Computed values

We ran DFT (r2SCAN) on the neutral point defect Ga(Zn) (site 1 of 2) in GaO₄Zn₃ [I-42m] (32-atom supercell, elemental reference states) and found that its formation energy is 0.98 eV.
When a (010)-oriented surface of In₂MgRh₃ [Cmmm] (t_film = 13.4 Å) is calculated with v2-sregTM, the work function is 4.44 eV.
When C₂MnO₆ [R-3] is calculated with DFT (r2SCAN) (remark: doubtful), the electron effective mass is 4.78 electron masses.
When a (010)-oriented surface of ordered Sb₂Se₁.₅Te₁.₅ [Immm] (t_film = 12.1 Å) is calculated with hybrid DFT (HSE06), the work function is 4.26 eV.